Computed values

* Si(100)-(2×1), with one OH and one H on each dimer, and every OH on the same side of the row, band of the Si-O stretch of OH bonded to Hf and Si (one mode per cell) at the reacting site after the step O-H* + HfCl4 → O-HfCl3* + HCl, 1.2 nm² cell: rev-vdW-DF2 (remark: the product may have lower forms) harmonic frequency 686 cm^-1
* alpha-Al₂O₃ [No. 167], complex of a hafnium atom occupying an aluminum lattice site and hydrogen in an interstitial position, charge -1, C1 but nearly C3 symmetry, local vibrational mode: the highest of 3, mainly a stretch of Hf-H: RPBE at r2SCAN's lattice harmonic vibrational frequency 2363 cm^-1
* (0001) surface of β-Si₃N₄ bearing 6.0 NH₂ and 6.0 NH per square nanometer, band of the wag of NH2 bonded to Hf and Si (the 3rd highest in wavenumber of 3 such; one mode per cell) at the reacting site before the step N-HfCl3* + NH3 → N-HfCl2(NH2)* + HCl (earlier: HfCl4 binds at N-H and loses Cl as HCl), lateral cell size 1.5 nm²: r2SCAN+rVV10 (remark: such values missed their lab check in r2SCAN+rVV10; less sure, as it couples to atoms that were held) harmonic frequency 741 cm^-1, ω_harm (D in place of H) 568 cm^-1
* Ge(100)-(2×1), with one SH and one H on each dimer, and every SH on the same side of the row, band of the Ge-H stretch of GeH bonded to three Ge (4 modes per cell), 1.3 nm² cell: rev-vdW-DF2 ω_harm (intensity-weighted mean) 1977 cm^-1
* low-cristobalite SiO₂(101) (single-silanol coverage: 4.9 nm⁻²), band of the antisymmetric deformation of CH3 bonded to N (mixed with the antisymmetric deformation of CH3 bonded to C; 4 modes per cell) at the reacting site after the step O-H* + Mo(NtBu)2(NMe2)2 → O-Mo(NtBu)2(NMe2)* + HNMe2, lateral cell size 1.6 nm²: PBEsol (remark: such values missed their lab check in r2SCAN+rVV10; the product may have lower forms) ω_harm (intensity-weighted mean) 1411 cm^-1
* hydroxylated monoclinic HfO2(-111), with 2.3 terminal OH and 2.3 bridging OH per nm², band of the skeletal bend at W bonded to five F and two O (mixed with the skeletal bend at Hf bonded to F and six O; the 3rd highest in wavenumber of 3 such; one mode per cell) at the reacting site after the step O-H* + WF6 → O-WF5* + HF, 1.3 nm² cell: rev-vdW-DF2 (remark: such values missed their lab check in r2SCAN+rVV10; the product may have lower forms; less sure, as it couples to atoms that were held) harmonic frequency 307 cm^-1